Computed values

At the HSE06 level, substitutional beryllium on the gallium site in β-gallia (charge +1, spin 1, on the Ga site with 4 O at a mean 1.84 Å, about C1 symmetry, nucleus: Be with 4 O at 1.59 to 1.79 Å, part of the defect, 1.79 Å from the atom with the most spin) (remark: a lower, rearranged state exists) shows a ⁹Be Fermi contact parameter of 3.07 MHz, a ⁹Be anisotropic hyperfine parameter b (A∥ = a + 2b) of 0.63 MHz, a C_Q(⁹Be) of -0.96 MHz, a η_Q of 0.81, a spin-up minus spin-down electron count in the atom's Voronoi cell of -0.014 electrons and a net s-electron spin within the atom's projector augmented-wave sphere of -0.005 electrons.